Calculated properties

DFT-PBEsol run on Cs₂SeF₂Cl₄ in I4/mmm, no. 139, S replacing Cl (S_{Cl}), site fraction 1/16 finished: calculated widest gap near the Fermi level = 2.098 eV, calculated gap between filled and empty levels = 0.157 eV
hybrid DFT (HSE06) run on Ni₆In₂C in P4/mmm, no. 123 finished: density of states within about 0.4 eV of the Fermi level = 0.437 states/eV per atom
DFT (LDA) run on In₅As₃S₃ in Pm, no. 6, Cd replacing In (Cd_{In}) (next to 4 As), site fraction 1/15 (remark: doubtful) finished: net spin moment of the cell = 0.000 μB, largest spin moment on one atom = 0.000 μB
hybrid DFT (HSE06) run on YScAs in P4/nmm, (100) surface, 10.2 Å film finished: work function = 3.41 eV
DFT (r2SCAN) run on NbPd₂ in Immm, no. 71, Mn replacing Pd (Mn_{Pd}), with 25% manganese finished: density of states within about 0.4 eV of the Fermi level = 0.644 states/eV per atom, spin polarisation near the Fermi level = -12.11 %, net spin moment of the cell = 3.519 μB, largest spin moment on one atom = 3.907 μB
r2SCAN+SOC run on Hf₅TiN₆ in P6̄m2, no. 187 finished: density of states within about 0.4 eV of the Fermi level = 0.242 states/eV per atom
PBEsol+DMFT run on CrNi6Sb in P4/mmm finished: largest lasting moment of a d shell in the paramagnet = 2.821 μB, largest instantaneous moment of a d shell = 3.266 μB
DFT-PBEsol run on RuCo2Al3 in P4/mmm finished: lattice constant a = 2.883 Å, lattice constant c = 8.633 Å, density = 6.942 g/cm³, mean distance to the nearest neighbour = 2.483 Å, shortest distance between two atoms = 2.463 Å
r2SCAN+D3(BJ) run on YInO3 in Pnma, (001) surface, 8.2 Å film finished: electron affinity = 3.60 eV
DFT-PBEsol run on SrLaTeSe in R3m, neutral Se-on-Te antisite, 28-atom cell finished: density of states within about 0.4 eV of the Fermi level = 0.473 states/eV per atom
r2SCAN+SOC run on Ca2Au3Zn6 in P31m, neutral Au vacancy, 33-atom cell, from the pure elements (remark: doubtful: it includes the strain energy of another functional's geometry) finished: formation energy = 1.55 eV
TASK run on NaO(112̄0) surface in P6₃/mmc, no. 194, 7.4 Å thin film finished: ionization energy = 2.46 eV
DFT (r2SCAN) run on Ba₄Bi₂O in P2₁/m, no. 11, neutral Ba vacancy (V_{Ba}) (site 3 of 3), calculated in a cell of 28 atoms (remark: doubtful: the moment doesn't fit the electron count, so bands are partly filled on this k-mesh) finished: net spin moment of the cell = 1.233 μB, largest spin moment on one atom = 0.299 μB
DFT-PBEsol run on TiRuO₃(110) surface in P2₁/m, no. 11, 10.8 Å thin film finished: calculated smallest direct gap = 0.468 eV
DFT-PBEsol run on La₂Pd₃ZnGe₄ in C222, no. 21, In replacing Ge (In_{Ge}) (site 2 of 3), site fraction 1/12 finished: density of states within about 0.4 eV of the Fermi level = 0.425 states/eV per atom
vdW-DF run on AuAgSn₂(001) surface in P2₁/m, no. 11, 21.1 Å thin film finished: work function = 4.01 eV
DFT (LDA) run on CaH₂F₄ in Fddd, no. 70, neutral F vacancy (V_{F}), calculated in a cell of 28 atoms (remark: doubtful) finished: calculated widest gap near the Fermi level = 2.534 eV
DFT (LDA) run on RuNiCu(010) surface in Imm2, no. 44, 3.6 Å thin film finished: density of states within about 0.2 eV of the Fermi level = 1.751 states/eV per atom, spin polarisation near the Fermi level = -5.94 %, largest spin moment on one atom = 0.383 μB
DFT-PBEsol run on Ba2SrB2O6 in C2/m, neutral Sr-on-Ba antisite, 33-atom cell, from the pure elements finished: formation energy = 0.14 eV
DFT-PBEsol run on Au₆AgIn₂(100) surface in P4₂/mnm, no. 136, 8.9 Å thin film finished: surface energy = 1.06 J/m2
PET-OMat-S (machine-learned potential) run on HfNb₂Si₂ in P4/mbm, no. 127 finished: elastic constant C44 = 104.1 GPa, Poisson's ratio (Hill average) = 0.257, longitudinal speed of sound in a polycrystal = 6.036 km/s, transverse speed of sound in a polycrystal = 3.452 km/s, elastic Debye temperature = 447.6 K
DFT (r2SCAN) run on WPt4 in C2/m, Zn substituting for Pt, 1 in 24 finished: density of states within about 0.4 eV of the Fermi level = 0.665 states/eV per atom
hybrid DFT (HSE06) run on Ti₅WGe₂Si₂(100) surface in Cmmm, no. 65, 3.5 Å thin film finished: calculated band gap = 0.00 eV
DFT-PBEsol run on TaNi₂Al₃ in P4/mmm, no. 123, neutral Al self-interstitial (Alᵢ), calculated in a cell of 24 atoms (remark: doubtful: a label or description may not fit the structure that was computed) finished: density of states within about 0.4 eV of the Fermi level = 0.323 states/eV per atom
HSEsol+SOC run on LaRhP in I41md, (110) surface, 7.2 Å film finished: density of states within about 0.2 eV of the Fermi level = 0.324 states/eV per atom
DFT (r2SCAN) run on LaAuAsH in P3m1, no. 156 finished: lattice constant a = 4.367 Å, lattice constant c = 4.553 Å, density = 9.092 g/cm³, mean distance to the nearest neighbour = 2.172 Å, mean distance from As to its 3 nearest neighbours = 2.611 Å
r2SCAN+D3(BJ)-ATM+SOC run on CuGe₂As₃ in Cc, no. 9 (remark: doubtful: it includes the strain energy of another functional's geometry) finished: formation energy = -0.06 eV/atom
B1WC run on θ-Al2O3 in C2/m finished: calculated widest gap near the Fermi level = 6.289 eV, calculated gap between filled and empty levels = 6.289 eV; vs measured: band gap 7.4 eV (θ)
DFT-PBEsol run on B₄As₃P in P4̄3m, no. 215 finished: hole mass (harmonic mean over directions) = 0.251 m_e, shear modulus (Hill average) = 135.4 GPa, Young's modulus (Hill average) = 311.2 GPa, highest zone-centre vibration of the computed cell = 746.5 cm⁻¹, energy of mixing from BP and BAs in the F-43m structure = 10.83 meV/atom, Poisson's ratio (Hill average) = 0.149
DFT-PBEsol run on RhNbO4 in P2/c finished: transverse speed of sound in a polycrystal = 3.313 km/s, elastic Debye temperature = 501.5 K
hybrid DFT (HSE06) run on Sc₄BBrCl₄ in C2/m, no. 12 finished: calculated band gap = 0.00 eV
DFT (r2SCAN) run on RuPtGa₂ in P4/mmm, no. 123, neutral Ga antisite on the Ru site (Ga_{Ru}), vs. pure elements, 32 atoms/cell finished: formation energy = 2.46 eV